When gaseous CuH⁺ (doublet, cation of: copper monohydride) is calculated with ωB97X-D3(BJ), the Cu-H distance is 1.507 Å. When a free-standing (001) slab of monoclinic (P21/c) HfO2 with 6 cation layers (2 HF adsorbed on each surface per 26 Å² cell) is calculated with r2SCAN+rVV10 (remark: not checked against measurements; sensitive to the arrangement of H), the mean bond length of F bound to 1 cation (at the face with the lower vacuum level) is 1.98 Å, the mean Bader charge of F bound to 1 cation (at the face with the lower vacuum level) is -0.74 e, the mean bond length of F bound to 2 cations (at the face with the lower vacuum level) is 2.08 Å, the mean Bader charge of F bound to 2 cations (at the face with the lower vacuum level) is -0.77 e, the mean bond length of O bound to 3 cations (at the face with the lower vacuum level) is 2.09 Å and the mean Bader charge of O bound to 3 cations (at the face with the lower vacuum level) is -1.30 e. We ran r²SCAN on an O atom (bonded to 2 In and 2 Ga; to 1 In and 2 Ga without the defect; 2.35 Å from the defect) at interstitial H (charge -1; as H on metal; nearest metals Ga at 1.7 Å, In at 2.0 Å, Ga at 3.3 Å, In at 3.3 Å and In at 3.4 Å) in a-In-Ga-O (cation ratio In:Ga = 1:1) (remark: not checked against measurements; a learned potential made the glass; usually not the lowest form at this charge; without the cell's charged background, about 0.2 eV higher per unit of positive charge; with the core hole its sign may differ) and found that its initial-state O 1s binding-energy shift (relative to its element's mean in the defect-free film) is 0.11 eV and its initial-state O 1s binding-energy shift (relative to the same atom without the defect) is -0.38 eV. When a C atom (bonded to H and 2 C; one of 4 alike) of intact adsorbed benzotriazole on 0.25 ML O(hcp)/Ru(0001)-(2×2) (areal coverage of 0.99 per square nanometer) is calculated with r2SCAN+rVV10, the bond length C-H is 1.08 Å, the shortest bond length C-C is 1.38 Å, the longest bond length C-C is 1.39 Å and the height above the adsorbate-free surface's top heavy atom is 2.7 Å. We ran HSE06 on r2SCAN geometries on alumina (Al2O3) (space group #167) (corundum structure, (0001)[-1100] shear, all other stress components relaxed) (remark: the same calculation in r2SCAN missed its lab check; in r2SCAN an instability sets in before the peak) and found that its ideal shear strength (estimated at r2SCAN's peak strain) is 22.6 GPa. When the gas-phase reaction ZrH(NMe2)3 → Zr(NMe2)3 + H is calculated with r2SCAN-D4//PBE0-D3(BJ) (remark: not checked against measurements), the bond dissociation enthalpy at 298 K is 311.8 kJ/mol. When an O atom (bonded to 2 In and 2 Zn; 3.59 Å from the defect) at an O vacancy holding two H (charge 0; as two H on metals; the missing O was bonded to 1 In, 1 Ga and 2 Zn; nearest metals Ga at 1.8 Å, Zn at 2.0 Å, In at 2.2 Å, Zn at 2.3 Å and In at 3.6 Å) in amorphous InGaZnO4 generated with a cooling rate of 270 K/ps is calculated with HSE06 on r2SCAN geometries (remark: such values missed their lab check; a learned potential made the glass), the quadrupole coupling C_Q of ¹⁷O is 3.35 MHz. We ran r2SCAN+rVV10 on Sb/1T-TiS2 monolayer with one upper-face S monovacancy (one Sb atom, no substrate) (at the top of the penetration barrier) and found that its height above the sheet's mid-plane is -1.91 Å, its Bader charge of Sb is 0.67 e, its Hirshfeld moment of Sb is 0.02 μB, its net spin moment is 3 μB, its shortest Sb-S distance is 2.50 Å and its shortest Sb-Ti distance is 2.86 Å. We ran RPBE//rev-vdW-DF2 on bond cleavage in adsorbed AlH2(N(CH3)2) yielding the adsorbates AlH2 and N(CH3)2 on aluminum-terminated RuAl(100) (remark: this method puts whole depositions too far uphill) and found that its reaction energy (each species adsorbed separately) is 0.56 eV. When antipolar orthorhombic (Pbca) HfO2 with Zr on 75% of the cation sites, with the dopants filling adjacent cation planes in turn, normal to the polar phase's c axis (stress-free, Zr24Hf8O64 cell) is calculated with PBEsol, the shortest edge of the pseudocubic cell is 5.014 Å, the middle edge of the pseudocubic cell is 5.065 Å and the longest edge of the pseudocubic cell is 5.241 Å. When the Σ41 (443)[1-10] symmetric tilt grain boundary in CsCl-type NiAl is calculated with LAK + Landauer transport (remark: the same calculation in r2SCAN missed its lab check on pure metals' clean boundaries), the specific resistance is 0.785 fΩ m², the mean electron reflection probability is 45.7 % and the Landauer conductance per area is 0.5822 ×10¹⁵ S/m². When the reaction Ru(tmm)(CO)3 → Ru(tmm)(CO)2* + CO (Ru(tmm)(CO)3 = tricarbonyl(trimethylenemethane)ruthenium) at a full inhibitor layer of aniline (bound by aniline + OH* → C6H6N* + H2O; 3.8 per nm²), less one molecule per cell, on disordered RuO2/Ru(0001) with 3.8 OH nm⁻², a stand-in for ruthenium's native oxide (A = 1.57 nm², P = 10 Pa) is calculated with transition-state theory on r2SCAN+rVV10 (remark: not checked against measurements; from a constrained structure, not a true saddle; one patch of a glass that a learned potential made; the true top may be higher; with estimated vibrations), the Arrhenius activation energy of the reaction from the adsorbed state (250 °C) is 1.41 eV, the log10 of the prefactor of the reaction from the adsorbed state in s⁻¹ (250 °C) is 12.4, the log10 of the rate constant of the reaction from the adsorbed state in s⁻¹ (250 °C) is -1.1 and the log10 of the reaction probability per collision (250 °C) is -10.9.